Calculations on Ba2Au4AlGe3 (P-4m2) with r2SCAN yield a ρλ along the worst axis of 24.6 ×10⁻¹⁶ Ω m². With r2SCAN, we obtain for tetragonal platinum indium silicide Pt₅InSi (P4/mmm) a ρλ along the worst axis of 15.9 ×10⁻¹⁶ Ω m².